First-principles data

Crystal & System & Theory & Remark & Defect contribution to the mean phonon scattering rate at 3 THz [ns⁻¹] & Defect contribution to the mean phonon scattering rate at 4 THz [ns⁻¹] & Defect contribution to the mean phonon scattering rate at 6 THz [ns⁻¹] & Defect contribution to the mean phonon scattering rate at 8 THz [ns⁻¹] & Defect contribution to the mean phonon scattering rate at 12 THz [ns⁻¹] & Defect contribution to the mean phonon scattering rate at 16 THz [ns⁻¹] \\
\hline
c-BN & F dopant on a N site (F$_{N}$), charge +2, no free-carrier scattering, 1e20 defects/cm³ & r2SCAN + T-matrix and Boltzmann transport & this method missed its lab check on dopants that give free carriers; the defect's scattering is probably a little low & 0.59 & 2.7 & 170 & 55 & 42 & 100 \\